First-principles data

BuSH adsorbed on Si(100)-(2×1), with one H on each dimer atom, not dissociated, surface concentration 0.85E14 cm-2 / r2SCAN+rVV10 / E_def(surface): 0.01 eV / adsorbate preparation energy: 0.00 eV / adsorbate-surface interaction energy relative to the deformed fragments: -0.37 eV / non-local dispersion part of the adsorption energy: -0.28 eV